GeO₂ [#1] by HSE06 hybrid DFT → theoretical min. direct gap 5.699 eV [experimental value: GeO2 (rutile, P42/mnm): band gap = 4.68 eV]
MgAl₂SnO₆ [#146] by r2SCAN meta-GGA → CBM effective mass 0.40 mₑ
NaMgAs [#129] by PBEsol on HSE06 bands + spin-orbit coupling → isotropic average of the electron mobility at T = 300 K 359.8 cm2/V·s, electron mobility in the ab plane at 300 K 388.0 cm2/V·s, 300 K electron mobility along the crystallographic c-axis 303.3 cm2/V·s, isotropically averaged hole mobility (T = 300 K) 25.29 cm2/V·s, basal-plane hole mobility at 300 K 32.44 cm2/V·s, μh (∥ c, 300 K) 10.97 cm2/V·s
Ga₄N₃As [#25] by GFN1-xTB (tight binding) → lowest Γ-point phonon frequency excluding acoustic modes (imaginary reported as negative) 60.54 1/cm
NaInTe₂ [#164] by BEEF-vdW (remark: doubtful: the pseudopotential, basis or grid may have caused an error) → lowest Γ-point phonon frequency excluding acoustic modes (imaginary reported as negative) -31.72 1/cm
ScPt2Zn3 [P6/mmm], +1% biaxial strain in the (0001) plane, other dimensions held by DFT (PBEsol) → density of electronic states g(E) within roughly 0.2 eV on either side of the Fermi level 0.555 states/eV per atom, ΔE vs. the undeformed cell 3.116 meV per atom, mean in-plane stress (negative in compression) 3.018 GPa
LaSc3N4 [P-43m] by DFT (PBEsol) → lowest Γ-point phonon frequency excluding acoustic modes (imaginary reported as negative) 151.9 1/cm, Tr(κL)/3 at 300 K 22.34 W/(m·K), direction-averaged lattice contribution to the thermal conductivity at 300 K with every element isotopically pure 22.35 W/(m·K)
Sn₂GePb₉ [#156] by r2SCAN+rVV10 → E_form 0.26 eV atom⁻¹